Simulation summary

When the Mg–vacancy complex (Mg_{Zr}–V_{O}) in monoclinic ZrO2 in P21/c, #14 (charge -1, spin 1/2, on the O site with 3 Zr at a mean 2.09 Å, about C1 symmetry, nucleus: Zr with 6 O at 2.04 to 2.26 Å, with the most spin) is calculated with PBEsol on HSE06 geometries (remark: hardly checked against measurements for such a metal; much of the isotropic part may be the PAW potential's error; the isotropic part is numerically unsure by about 3 MHz; the orbital term is left out, and may be large; the isotropic part lacks core polarization), the isotropic component of the ⁹¹Zr hyperfine tensor is -100 MHz.